Computed values

| compound | symmetry | theory | result |
|---|---|---|---|
| MgS | F-43m | r²SCAN+rVV10 | lowest optical phonon frequency at Γ 340 cm⁻¹; highest phonon frequency at Γ with the non-analytical term correction 437 cm⁻¹; mean infrared-active phonon frequency 340 cm⁻¹ |
| LiV2O5F | Cm | r²SCAN+rVV10 | lowest optical phonon frequency at Γ 88 cm⁻¹; highest phonon frequency at Γ with the non-analytical term correction 1060 cm⁻¹ |
| Be₂CsCl₅ | P31m | r²SCAN+rVV10 | lowest optical phonon frequency at Γ 59 cm⁻¹; highest phonon frequency at Γ with the non-analytical term correction 749 cm⁻¹ |
| Ba(OH)F | Imm2 | r²SCAN+rVV10 | lowest optical phonon frequency at Γ 119 cm⁻¹; highest phonon frequency at Γ with the non-analytical term correction 3620 cm⁻¹; mean infrared-active phonon frequency 141 cm⁻¹ |
| AuSCl | P21/c | r²SCAN+D4 | lowest optical phonon frequency at Γ 59 cm⁻¹; highest phonon frequency at Γ with the non-analytical term correction 378 cm⁻¹ |
| Zn₂RbCl₅ | P31m | r²SCAN+rVV10 | lowest optical phonon frequency at Γ 44 cm⁻¹; highest phonon frequency at Γ with the non-analytical term correction 372 cm⁻¹ |
| SnNa₂Se₃ | Cc | r²SCAN+rVV10 | lowest optical phonon frequency at Γ 44 cm⁻¹; highest phonon frequency at Γ with the non-analytical term correction 282 cm⁻¹ |
| YTl₂LiF₆ | Fm3̄m | r²SCAN+rVV10 | lowest optical phonon frequency at Γ 48 cm⁻¹; highest phonon frequency at Γ with the non-analytical term correction 486 cm⁻¹ |